DFT results

surface-fluorinated α-Al2O3(0001) bearing 15.3 bridge-bonded F per nm², surface Al atom (bonded to 2 F and 3 O, and to N of the adsorbate; 0.8 Å below the adsorbate-free surface's top heavy atom; one of 2 alike) beside reacted NH (turned into FHN (with F from the slab, on Al)), areal coverage of 0.73 per square nanometer
functional: r²SCAN on r²SCAN+rVV10 geometries
remark: other products may be lower
Q_Bader of Al (ground state): 2.51 e
final-state Bader charge of Al, including the core-hole charge: 2.99 e
spread of initial-state Al 2p3/2 binding-energy shifts over like sites (maximum minus minimum): 0.30 eV